Formula & Space group & Case & Functional & Surface energy [J/m2] \\
\hline
SrMg2Rh & Cmcm & (001) surface, 8.0 Å film & r²SCAN+SOC & 0.8 \\